Calculated properties

Formula; Space group; Case; Functional; Remark; A(¹¹⁵In) principal value (smallest in magnitude) [MHz]; ¹¹⁵In A-tensor principal component (middle in magnitude) [MHz]; Largest-magnitude principal value of the ¹¹⁵In hyperfine tensor [MHz]
monoclinic IGZO; P2/m, No. 10; Si incorporated on the Ga sublattice paired with the In vacancy, Ga and Zn ordered in rows, charge -1, spin 1/2, on the In site with 6 O at a mean 2.19 Å, about C1 symmetry, nucleus: In with 6 O at 2.13 to 2.23 Å, 5.1 Å from the atom with the most spin; HSE06; the isotropic part lacks core polarization; -5.87; -6.44; -6.57
bixbyite In2O3; Ia-3; vacancy of In, charge -2, spin 1/2, on the In site with 6 O at a mean 2.19 Å, about C1 symmetry, nucleus: In with 6 O at 2.11 to 2.24 Å, 2.23 Å from the atom with the most spin; HSE06; "this charge is never the stable one; the isotropic part lacks core polarization"; -141; -142; -143
indium(III) phosphide; -; In self-interstitial, charge +2, spin 1/2, about Td symmetry, nucleus: In with 4 P at 2.54 to 2.64 Å, 5.26 Å from the atom with the most spin, mean of 4 alike; HSE06; the isotropic part lacks core polarization; 345; 345; 431
monoclinic hafnium dioxide; -; In incorporated on the Hf sublattice paired with the O vacancy, charge 0, spin 1/2, on the O site with 3 Hf at a mean 2.08 Å, about C1 symmetry, nucleus: In with 5 O at 2.12 to 2.32 Å, part of the defect and with the most spin; HSE06; "this charge is never the stable one; the isotropic part lacks core polarization"; 2861; 2868; 3084